Simulation summary

## B20 AuBe
LDA results
remark: doubtful: the k-mesh, or the interpolation on it, may be too coarse
average DOS within approximately ±0.2 eV of the Fermi level: 0.230 states/eV per atom

## TiMoAl [#194]
rev-vdW-DF2 results
remark: doubtful: it includes the strain energy of another functional's geometry
E_f: -0.27 eV atom⁻¹